Calculations on the dissociation of adsorbed OC(O)CHC(O)O into adsorbed OC(O)CHCO and O on Pt(111) with optB88-vdW//rev-vdW-DF2 (remark: the same calculation in rev-vdW-DF2 missed its lab check) yield a forward barrier Ea,fwd, referenced to the adsorbed reactant of 0.98 eV.

Calculations on the reaction Ru(EtCp)2* → Ru(EtCp)* + (EtCp)* on Ru(10-15) precovered with 5.9 NH per nm² (slab area 1.69 × 10⁻¹⁴ cm² per cell) with r2SCAN+rVV10//rev-vdW-DF2 (remark: the same calculation in rev-vdW-DF2 missed its lab check on clean surfaces' barriers; the layer rearranges into a higher form than its reference, and a lower one may exist; an adsorbate's ring lies on the surface, and has nearly left its metal; an adsorbed state may be short-lived; the barrier may be too high, as the path starts above the reactants' lowest state; the search may have missed a lower arrangement of the layer) yield a forward barrier Ea,fwd, referenced to the adsorbed reactant of 0.59 eV.